| Formula | Space group | System | lab value | Theory | Remark | Result |
|---|---|---|---|---|---|---|
| Ge₇C | No. 156 | V_Ge× defect (site 2 of 7), supercell of 32 atoms | - | PBEsol | - | average outward relaxation of the first-neighbor shell around the defect -0.378 Å; max. displacement of host atoms 0.407 Å |
| B₂PN | No. 115 | P_N× defect, supercell of 32 atoms | - | PW91 | - | computed width of the largest electronic gap close to EF 0.671 eV; computed E_LUMO − E_HOMO 0.671 eV |
| MoCoSi | No. 216 | (110) facet, 9.8 Å thick layer | - | SevenNet-0 (machine-learned potential) | - | surface energy γ 1.5 J/m2 |
| Au | - | thin film exposing the (110) face, thickness ~9 Å, Cu replacing the outermost Au atoms | - | PBEsol | - | DOS within ~0.2 eV of EF 0.329 states/eV per atom |
| MgTaNbO6 | P-421m | Mo substituting for Nb, 1 in 4 | - | PBEsol | doubtful: differences from other cells or methods may come from unequal k-meshes, smearings or other settings | maximum local spin moment 0.463 μB |
| MgCdZn₄O₆ | No. 10 | Mg_Zn× defect (site 2 of 2), supercell of 24 atoms | - | PBEsol | - | average outward relaxation of the first-neighbor shell around the defect -0.019 Å; max. displacement of host atoms 0.026 Å |
| CsCl-type CsBr | No. 221 | (110) facet, 15.0 Å thick layer | CsBr (Pm-3m): ionisation energy 7.29 eV (photoelectric threshold) | LDA+SOC | - | IP 5.3 eV |
| RhPt₂ | No. 164 | biaxially strained by +1.5% in the (0001) plane ({111} in cubic notation) | - | PBE | - | unit-cell edge length a 2.819 Å; cell length c 6.695 Å |
| Sc₂GaN₃ | No. 71 | (010) facet, 4.5 Å thick layer | - | PBEsol | - | electron affinity 2.7 eV |
| MoAlB MAB phase | No. 63 | V_Al× defect, supercell of 30 atoms | - | PBEsol | - | DOS within ~0.4 eV of EF 0.243 states/eV per atom |
| WTaSTe₃ | No. 6 | - | - | WC | - | DOS within ~0.4 eV of EF 0.448 states/eV per atom |
| ordered Ge₀.₄Si₀.₆ | No. 8 | B_Si defect (next to 1 Ge and 3 Si), substitution level 1/18 | - | PBEsol | - | unit-cell edge length a 6.684 Å; b 19.39 Å; cell length c 3.862 Å; average of the 4 shortest interatomic distances from the doping site 2.083 Å; relative change in volume per atom -3.118 % |
| rock-salt LaTe | Fm-3m | Br substituting for Te, 1 in 16 | - | r2SCAN | - | unit-cell edge length a 6.473 Å; average of the 6 shortest interatomic distances from the doping site 3.245 Å; relative change in volume per atom -0.807 % |
| Mg₂SnSe₃ | No. 71 | Bi_Sn defect, substitution level 1/5 | - | r2SCAN | doubtful | unit-cell edge length a 3.968 Å; b 5.792 Å; cell length c 12.14 Å; average of the 6 shortest interatomic distances from the doping site 2.960 Å |
| ordered Sn₀.₅Si₀.₅C | No. 156 | Bi_Sn defect (site 1 of 3), substitution level 1/9 | - | mBJ | - | computed width of the largest electronic gap close to EF 1.379 eV; computed E_LUMO − E_HOMO 0.000 eV |
| WC-type TaN | - | - | TaN (hexagonal, P-62m): density 14.1 g/cm³ (directly measured, not X-ray density) | PBEsol | - | mass density 15.20 g/cm3; average nearest-neighbour interatomic distance 2.218 Å; average bond length from N to its 6 closest atoms 2.218 Å |
| CuBiOTe | No. 129 | V_Bi× defect, supercell of 32 atoms | - | TPSS | - | DOS within ~0.4 eV of EF 0.255 states/eV per atom |
| CuSe | No. 129 | free-standing 2D crystal, 2-layer-thick film | - | PBE+D3(BJ) | - | cleaving energy 0.8 J/m2 |
| 1T-SnSe2 | P-3m1 | sheet, 1 layer | - | PBE+D3 | doubtful: it includes the strain energy of another functional's geometry | formation energy -0.2 eV atom⁻¹ |
| Sc3InN4 | C2/m | neutral Sc vacancy (site 2 of 4), 32-atom cell | - | PBE | - | average outward relaxation of the first-neighbor shell around the defect 0.150 Å; max. displacement of host atoms 0.166 Å |
| CsCaBr₃ | No. 194 | - | - | PBEsol | - | volume 36 Å³/atom |
| NaH | Fm-3m | (001) surface, 21.5 Å film | - | HSE06@PBE | - | computed energy gap 4.1 eV |
| rock-salt CdS | Fm-3m | Zn substituting for Cd, 1 in 16 | undoped CdS (phase not stated): band gap 2.4 eV (bulk macrocrystals) | PBE0@PBE | - | computed width of the largest electronic gap close to EF 1.789 eV; computed E_LUMO − E_HOMO 1.789 eV |
| CoAl₄ | No. 166 | (101̄1) facet, 4.9 Å thick layer | - | SevenNet-l3i5 (machine-learned potential) | - | surface energy γ 1.1 J/m2 |
| Heusler ZrCu2Al | Fm-3m | - | - | LDA | doubtful: it includes the strain energy of another functional's geometry | formation energy -0.4 eV atom⁻¹ |
| VMoN₂ | No. 156 | - | - | PBEsol | - | formation energy -1.0 eV atom⁻¹ |
| La₂ScAlO₆ | No. 148 | - | - | PBE | - | unit-cell edge length a 5.615 Å; cell length c 13.53 Å |
| TaNb2CN2 | C2 | P substituting for C, under +2.4% of biaxial strain in the (100) plane (on the ordered crystal's own axes), 1 in 4 | - | LDA | - | unit-cell edge length a 6.435 Å; b 5.227 Å; cell length c 4.193 Å; average of the 6 shortest interatomic distances from the doping site 2.359 Å; relative change in volume per atom 1.982 % |
| BaFe₂PbO₆ | No. 123 | F_O defect (6-fold site), x_F = 16.7% | - | r2SCAN | - | DOS within ~0.4 eV of EF 0.177 states/eV per atom; spin polarisation in the vicinity of the Fermi level 25.75 %; net spin magnetization integrated over the cell 9.026 μB; maximum local spin moment 3.802 μB |
| AlB₅N₆ | No. 8 | C_N defect (site 2 of 6), substitution level 1/18 | - | rVV10 | - | unit-cell edge length a 13.11 Å; b 2.580 Å; cell length c 7.136 Å; mean separation between the doped site and its nearest neighbour (NN) 1.415 Å; relative change in volume per atom 0.916 % |
| CaCoAuAl₉ | No. 187 | Co_Al× defect (10-fold site), supercell of 24 atoms | - | PBEsol | - | average outward relaxation of the first-neighbor shell around the defect -0.167 Å; max. displacement of host atoms 0.430 Å |
| C14 Laves phase Mg₂Cu₃Si | - | - | - | r2SCAN | - | formation energy -0.2 eV atom⁻¹ |